Simulation summary

* ZnVO(SeO3)2 (P21/c): r2SCAN+U magnetisation μ_0M 0.038 T
* ordered Ba0.5Sr0.5Ge2 (Immm): r2SCAN Re(ε) at 633 nm 1.7, absorptive part ε_2 of the complex permittivity for 633 nm light 7.8
* Cr2Se3S (P3m1): r2SCAN+rVV10 shifted to the HSE06 gap n(E ⊥ c) at 589 nm 4.22, RI at 589 nm (along c) 3.88
* Ti4Mo2C3P3 (C2/c): r2SCAN DOS at E_F 0.34 per eV per atom
* ordered Mg2In1.5Ga1.5 (I-43d): r2SCAN CIELAB lightness L* 93, color coordinate a* 0.00, yellowness (b*) 0.00, C* 0.00
* Ti3N2 (P-3m1): r2SCAN E_f -1.59 eV atom⁻¹
* ScZrZn2 (P4/mmm): r2SCAN Sc–Zn nearest-neighbor distance 2.85 Å, Zr–Zn nearest-neighbor distance 2.91 Å
* In2Cr3F8 (P-1): r2SCAN+U+rVV10 electron effective mass m_e* (5° off the b-axis) 0.77 m_e, electron mass in a direction 8° away from the perpendicular to the b–c plane 1.7 m_e, electron effective mass in a direction tilted 7 degrees from the perpendicular to the ab plane 10 m_e
* V8Mn2Fe (C2/m): r2SCAN calculated band gap 0.00 eV
* Zr2TaMo (P4mm): r2SCAN CIELAB lightness L* 79, color coordinate a* 0.00, yellowness (b*) 1, C* 1
* Cs2ThI6 (Fm-3m): HSE06 calculated band gap 3.83 eV
* C16H17NO4S2 (P-1): HSE06 calculated smallest valence-to-conduction band separation at the same k-point 3.07 eV, calculated E_g^SOC 3.07 eV
* KMnH2BP2O9 (P21/c): r2SCAN+U number of electrons in occupied 3p states per K atom 6.0, centroid of the occupied K 3p PDOS (E_VBM = 0) -12.16 eV, number of electrons in occupied 3d states per Mn atom 5.2, centroid of the occupied Mn 3d PDOS (E_VBM = 0) -1.84 eV, number of electrons in occupied 1s states per H atom 0.4, centroid of the occupied H 1s PDOS (E_VBM = 0) -8.24 eV
* titanium dioxide (Pnma): r2SCAN elastic constant C44 53.6 GPa, elastic constant C55 25.5 GPa, elastic constant C66 24.2 GPa
* EuAg2SnS4 (I222): r2SCAN density of states effective mass for electrons 0.31 m_e, effective density of states for electrons at T = 300 K 4.4e+18 per cm³, energy distance to the next-lowest conduction band with the same spin orientation 0.55 eV, hole density-of-states effective mass 40 m_e, effective density of states in the valence band at 300 K 6.3e+21 per cm³, separation of the two highest valence bands in the VBM spin channel 0.00 eV
* RhPt4Cu4 (I4/mmm): r2SCAN N_4d(E_F) of Rh in states/(eV·Rh atom) 1.85, N_5d(E_F) of Pt in states/(eV·Pt atom) 0.93, N_3d(E_F) of Cu in states/(eV·Cu atom) 0.24